According to vdW-DF-C09, InAl2B2Sb4As (Imm2) has a calculated band gap of 0.40 eV. According to PBEsol, orthorhombic strontium copper oxide Sr2Cu3O5 (Cmmm) (+1% (010) biaxial strain) has a calculated band gap of 0.00 eV. When GeTe2 (phase not stated) is measured, the optical gap is 0.82 eV (film, annealed at 100 °C, partly crystallised, Tauc plot). According to HSE06, tetragonal GeTe2 (I4/mcm) has a calculated band gap of 0.00 eV. According to ωB97X, RbAgF6 (R-3m) has a calculated band gap of 8.79 eV. At the PBEsol level, trigonal Cd7BeS6Se2 (P3m1) ((11-20) in-plane biaxial strain of +2%, no out-of-plane cell relaxation) shows a calculated band gap of 0.49 eV. At the HSE06 level, tetragonal Mn2Ir2Co2GaSi (P-4m2) (+0.75% (001) biaxial strain) shows a calculated band gap of 0.00 eV. In experiments on unstrained Se (hexagonal, P3121), the band gap is 1.74 eV (300 K, direct). According to rev-vdW-DF2, trigonal Se (P3121) (+3% uniaxial strain along [11-20]) has a calculated band gap of 0.54 eV. According to HSE06, tetragonal platinum copper phosphide Pt5CuP (P4/mmm) (+0.75% (001) biaxial strain) has a calculated band gap of 0.00 eV. According to r²SCAN+D3(BJ), VPO5 (P42/mbc) (+2% uniaxial strain along [001], other dimensions held) has a calculated band gap of 2.05 eV. In the lab, CuAlS2 (I-42d) shows a band gap of 3.45 eV. According to M06-2X, hexagonal copper aluminum sulfide CuAlS2 (P63/mmc) has a calculated band gap of 4.79 eV. At the DSH level, MgCdSn4O6 (Pm) (+2% biaxial strain in the (001) plane) shows a calculated band gap of 1.15 eV. At the HSE06 level, trigonal potassium manganese bismuth chloride KMnBiCl6 (P312) (opposite spins on successive (0001) layers) shows a calculated band gap of 4.76 eV. According to r2SCAN, hexagonal Ta2Fe3Co intermetallic (P63/mmc) has a calculated band gap of 0.00 eV. According to LDA, monoclinic AgInSn intermetallic (C2/m) (+2% [001] uniaxial strain, lateral dimensions fixed) has a calculated band gap of 0.00 eV. According to HSE06, monoclinic Ba5BiAsO2 (Cm) (fixed Ba5BiSbO2 cell) has a calculated band gap of 1.54 eV. At the r2SCAN level, monoclinic W3Ta2TiAl2 intermetallic (Pm) shows a calculated band gap of 0.00 eV.